We ran r2SCAN meta-GGA on a (010) surface slab of Ag3MnF7 (slab thickness of about 11 Å, indexed in the ordered cell, Ag atoms nearest the surface replaced with Na) and found that its maximum local spin moment is 2.601 μB.
We ran SCAN+rVV10 on a substitutional rhodium impurity at the lithium site (site 2 of 2) in hexagonal dilithium peroxide (1 out of 16) and found that its maximum local spin moment is 0.357 μB.
We ran HSE06 hybrid DFT on YFeF6 (C2/m) and found that its maximum local spin moment is 4.255 μB.
We ran r2SCAN+D3(BJ) on CaLa2RuO6 (P21/c, no. 14) and found that its maximum local spin moment is 1.308 μB.
We ran r2SCAN meta-GGA on NdY3S6 (P21/m, no. 11) and found that its maximum local spin moment is 2.722 μB.
We ran SCAN+rVV10 on Nb substituting for V in CaVO2 (C2/m) (1 in 8) and found that its maximum local spin moment is 2.461 μB.
We ran HSE06 hybrid DFT on BaFeTeO6(11-20) surface (P312, no. 149) (5.1 Å thick film) and found that its maximum local spin moment is 3.023 μB.
When MnCr2Se4 (Fd-3m) is calculated with LDA+U, the maximum local spin moment is 4.502 μB.